Calculated properties

InGaSSe (C2/m), P substituting for S, 1 in 6; HSE06+D3(BJ) (remark: doubtful: it relaxed to a cell whose proportions differ from the given one's by over 8%); substitution energy 2.33 eV
CdP₂ (cadmium diphosphide) (Pna2₁), Ni_{P} center (site 2 of 2), 1 in every 16 substituted; HSE06 hybrid DFT (remark: doubtful: it includes the strain energy of another functional's geometry); substitution energy 2.01 eV
Sc₅Co₂Ag (Fmmm), Pd_{Ag} center, 1 in every 4 substituted; DFT (PBEsol); substitution energy -1.19 eV
ScHf3Al8 (Cm), Tl substituting for Al (site 2 of 4), 1 in 24; r2SCAN+SOC (remark: doubtful: it includes the strain energy of another functional's geometry); substitution energy 1.72 eV
CaPd₂Sn (P6₃/mmc), Pb_{Sn} center, 1 in every 8 substituted; HSE06 hybrid DFT; substitution energy 0.64 eV
In₃Al₅P₆As₂ (Pm), Pb_{In} center (site 2 of 3), 1 in every 6 substituted; r2SCAN+rVV10 (remark: doubtful: it includes the strain energy of another functional's geometry); substitution energy 1.80 eV
AgCu₆ (I4/mmm), In_{Ag} center, 1 in every 5 substituted; DFT (PBEsol); substitution energy -0.14 eV
Na₄RuH₆ (R3̄c), Fe_{Ru} center, 1 in every 4 substituted; PET-OMat-S (machine-learned potential); substitution energy 0.93 eV
In₇GaAs₈ (I4̄m2), Zn_{In} center (site 3 of 3), 1 in every 14 substituted; DFT (PBEsol); substitution energy 0.46 eV
A15 Cr₃Ge, W_{Cr} center, 1 in every 24 substituted; r2SCAN+rVV10; substitution energy 0.38 eV
CdHg₂ZnS₄ (R3m), Ga_{Zn} center, 1 in every 4 substituted; r2SCAN+D3(BJ) (remark: doubtful: it includes the strain energy of another functional's geometry); substitution energy 1.01 eV
RbMo3S3 (P63/m), K substituting for Rb, 1 in 4; DFT (PBEsol); substitution energy 0.10 eV
Fr₂AgBiI₆ (Fm3̄m), Ge_{Bi} center, 1 in every 4 substituted; DFT (PBEsol) (remark: doubtful); substitution energy 0.75 eV
Hf₂ZrTaS₈ (P2/m), Nb_{Hf} center (site 1 of 2), 1 in every 4 substituted; PET-OMAD-S (machine-learned potential) (remark: doubtful: it includes the strain energy of another functional's geometry); substitution energy 1.86 eV
TaTi₅C₄Si₂ (P3̄m1), Hf_{Ti} center (site 1 of 3), 1 in every 20 substituted; SevenNet-0 (machine-learned potential); substitution energy -0.10 eV
Pb₈S₃Se₃Te₂ (Pm), In_{Pb} center (site 1 of 8), 1 in every 16 substituted; r2SCAN meta-GGA; substitution energy 0.66 eV
Pb₂Bi₂S₃Po₂ (P3̄m1), P_{Po} center, 1 in every 8 substituted; HSE06 hybrid DFT (remark: doubtful: it includes the strain energy of another functional's geometry); substitution energy 1.56 eV
Ca₂CoNi₃As₄ (C222), Mn_{Ni} center (4-fold site), 1 in every 9 substituted; DFT (PBEsol) (remark: doubtful); substitution energy 0.34 eV
PdSe6Br2 (P-1), Te substituting for Br, 1 in 6; rVV10; substitution energy 1.08 eV
PdTe2 (P-3m1), Br substituting for Te, 1 in 18; r2SCAN meta-GGA; substitution energy -0.13 eV
Ca₂AuGe₂ (C2/m), Ta_{Ca} center (11-fold site), 1 in every 12 substituted; HSE06 hybrid DFT; substitution energy 3.07 eV
La₂Ir₂Cu (C2/m), Ba_{La} center, 1 in every 12 substituted; rMS-RPBEl (remark: doubtful: it includes the strain energy of another functional's geometry); substitution energy 1.56 eV
CsMnTe2 (P-1), Cd substituting for Mn, 1 in 8; DFT (PBEsol); substitution energy 0.22 eV
IrCuAl₂ (Cmme), Ge_{Al} center (14-fold site), 1 in every 24 substituted; PET-OMAD-S (machine-learned potential); substitution energy 1.41 eV
CaCoGa₄ (P2₁/m), Ni_{Co} center, 1 in every 4 substituted; HSE06 hybrid DFT; substitution energy -1.23 eV
Nb₂Ir₂In (P4/mbm), Sn_{In} center, 1 in every 6 substituted; DFT (PBEsol); substitution energy 0.01 eV
Mn₂IrRhCo₂Al₂ (P4̄m2), Ru_{Ir} center, 1 in every 4 substituted; r2SCAN+rVV10; substitution energy 0.93 eV
ScZrF₆ (Fm3̄m), Lu_{Zr} center, 1 in every 4 substituted; DFT (PBEsol); substitution energy -2.56 eV
Hf₂Ir (Fd3̄m), Sc_{Hf} center (6-fold site), 1 in every 16 substituted; r2SCAN meta-GGA; substitution energy 0.12 eV
Mg7Y3Ru (P63/mmc), Ta substituting for Y, 1 in 12; r2SCAN meta-GGA; substitution energy 1.96 eV
antifluorite dimagnesium carbide, Cd_{Mg} center, 1 in every 32 substituted; r2SCAN meta-GGA; substitution energy 1.22 eV
RbKSn₂Bi₂ (P3m1), Sb_{Bi} center (site 2 of 2), 1 in every 8 substituted; HSE06 hybrid DFT; substitution energy -0.20 eV